N diffusion along the Σ5 (001) twist grain boundary in bcc Mo; RPBE (remark: the same calculation in r2SCAN missed its lab check); solute segregation energy from the preferred site in bulk molybdenum (negative for binding): -2.43 eV